DFT results

Crystal  Symmetry  Case  Theory  Remark  Result
NbN  Fm-3m  in shear on (001) along [110], other stresses relaxed  r²SCAN  in r2SCAN the structure is unstable, or nearly so, even before it's strained  strain normal to the plane (at 1.4% shear strain) 0.0 %; strain normal to the plane (at 3.5% shear strain) 0.0 %; strain normal to the plane (at 7% shear strain) 0.0 %; strain normal to the plane (at 10.5% shear strain) 0.1 %; strain normal to the plane (at 14% shear strain) 0.2 %; strain normal to the plane (at 15.8% shear strain) 0.3 %
GaAs  F-43m  ordered alloy with Mg on 1 of 8 Ga sites, neutral Ga7MgAs8 cell of symmetry F-43m, in shear on (111) along [11-2], other stresses relaxed  r²SCAN  -  strain normal to the plane (at 1.4% shear strain) 0.0 %; strain normal to the plane (at 3.5% shear strain) 0.0 %; strain normal to the plane (at 7% shear strain) -0.1 %; strain normal to the plane (at 10.5% shear strain) -0.1 %; strain normal to the plane (at 14% shear strain) -0.2 %; strain normal to the plane (at 17.5% shear strain) -0.3 %